First-principles data

Within r2SCAN-D4/SMD//B3LYP-D4, Si–N bond cleavage in SiF3-N(CH3)SiH3 (a cluster model of SiCN) by HF in aqueous solution (3 further explicit waters, etchant at 1 mol/L, associative path) (remark: this method missed its lab check) is found to have a ΔG(separated reactants → reactant complex) at 25 °C of 29.0 kJ mol⁻¹, a Gibbs free energy difference ΔG at 25 °C of transition state 1 (Si-F formation accompanied by H transfer) with respect to the sum of the isolated reactants of 31.2 kJ mol⁻¹, a Gibbs free energy at 25 °C of adduct intermediate Int1 referenced to the infinitely separated reactants of 1.9 kJ mol⁻¹, a free energy of intermediate 2 (an adduct) with respect to the isolated reactants at 25 °C of -28.3 kJ mol⁻¹, a Gibbs energy ΔG of transition state 3 (silicon–oxygen bond formation) at 25 °C with respect to the reactants at infinite separation of -16.0 kJ mol⁻¹ and a ΔG(INT3, adduct) vs. separated reactants at 25 °C of -56.2 kJ mol⁻¹.

The Nb–H complex (Nb_Hf–H_i) in monoclinic hafnium dioxide (P21/c) (charge 0, atom: Nb with 1 H at 1.70 Å and 7 O at 1.96 to 2.29 Å, part of the defect) was studied in r²SCAN, where its ground-state partial charge on niobium from Bader analysis equals 2.62 e.

Within ωB97X-D3(BJ), the reactant complex of the gas-phase ligand exchange Sc(Me-amd)Cp2 + AlH3 → ScH(Me-amd)Cp + AlH2Cp (singlet; Me-amd: N,N'-dimethylacetamidinate) is found to have a ΔS(298 K, 1 bar) relative to separated reactants of -181.7 J/(mol K), a Sc–Al bond length (additional bond between the reactants) of 3.17 Å, a bond order (Mayer) of the additional Sc···Al bonding interaction between the reactants of 0.23, a N–Al bond length (additional bond between the reactants) of 1.91 Å, a bond order (Mayer) of the additional N···Al bonding interaction between the reactants of 0.74 and a Hirshfeld group charge Q of the atoms originating from the first reactant of 0.19 e.

Within DD-r2SCAN, the Ge–Se complex (Ge_Si–Se_Si) in diamond cubic silicon (net spin 0 μB at charge +2 and 1 μB at charge +1) is found to have a generalised configuration coordinate offset ΔQ between the +2 and +1 charge states of 0.49 amu^½ Å and a ΔR_max between charge states +2 and +1 of 0.03 Å.

a single Pt adatom on the Mo(211) surface was studied in transition-state theory on RPBE with r2SCAN+rVV10's prefactor (remark: the same calculation in r2SCAN+rVV10 missed its lab check on barriers), where its site-to-site jump frequency per path along the second-easiest direction at 25 °C equals 0.00041 s⁻¹, its site-to-site jump frequency per path along the second-easiest direction at 100 °C equals 0.52 s⁻¹, its site-to-site jump frequency per path along the second-easiest direction at 250 °C equals 1800 s⁻¹ and its site-to-site jump frequency per path along the second-easiest direction at 400 °C equals 170000 s⁻¹.

Within GGA-PBEsol, tin at the coincidence-lattice interface of rhodium (111) with the tantalum-terminated (0001) face of WC-type TaN (one solute atom per 1.00 nm², matched at 16:13 surface cells, rotated by 13.9°, TaN strained by 1.5% and 1.5%) (remark: not checked against measurements; an idealized interface, with no sites tried inside the TaN) is found to have a lowest segregation energy, referenced to a substitutional site in bulk Rh (negative values favour segregation) of -0.28 eV.

Within r2SCAN with HSE06 band edges, Cu on Ga's site in luzonite Ga3AlAs4 (P-43m) (an ordered alloy, in the growth that favours it most, with chemical potentials relative to the elements of 0 eV for Cu and -0.9 eV for Ga) (remark: not checked against measurements) is found to have a formation energy E_f of the defect with charge 0 for a Fermi level at the top of the valence band of 1.50 eV and a formation energy E_f of the defect with charge -2 for a Fermi level at the top of the valence band of 2.47 eV.

Within harmonic transition-state theory on r2SCAN+rVV10//rev-vdW-DF2, the elementary step H2O* ⟶ OH* + H* on a Rh(211) surface precovered with hexafluoroacetylacetonate at 1.7 nm⁻² (1.78 nm² cell, hfac: hexafluoroacetylacetonate) (remark: the same calculation in rev-vdW-DF2 missed its lab check on clean surfaces' barriers; the layer has a lower arrangement that the search missed; counts from the reactant's rearranged layer; the search may have missed a lower arrangement of the layer; any barrier to entering the layer is left out; the slab's lower magnetic state isn't used) is found to have a common logarithm of the reaction probability per surface collision from the gas phase at 300 °C, layer blocking not included of -1.8.